When RhFe<sub>2</sub>Hf<sub>3</sub> (No. 123) is calculated with r2SCAN meta-GGA, the net magnetic moment μ is 0.17 μ_B/atom.